Task: estimate the r2SCAN result for Sr2Pt4Sn3Sb (space group P-4m2).
Answer: E_f -0.84 eV/atom

Q: What does r2SCAN give for Pb2CuNpS5 (space group Cmc21)?
A: The E_f is -0.94 eV/atom.

Q: What does r2SCAN give for TaNb(PO4)3 (space group #161)?
A: The E_f is -2.64 eV/atom.

Q: What does r2SCAN give for BaPdGe3 (space group #107)?
A: The E_f is -0.58 eV/atom.